Simulation summary

Si(100)-p(2×2) (clean, buckled dimers), surface Si atom (bonded to 3 Si, and to N of the adsorbate; 0.4 Å below the adsorbate-free surface's top heavy atom) beside intact adsorbed tBuNH2, surface coverage 0.85 nm⁻²; r2SCAN ΔSCF on r2SCAN+rVV10 geometries; Si 2p3/2 binding energy (referenced to the vacuum level of the adsorbate-free surface, calibrated to one measured line) 105.03 eV; binding energy offset of the silicon 2p3/2 photoemission peak from the substrate's own peak 0.79 eV; initial-state contribution to the Si 2p3/2 core-level shift relative to the substrate peak 0.66 eV; final-state relaxation term in BE(Si 2p3/2) − BE(substrate Si 2p3/2) 0.13 eV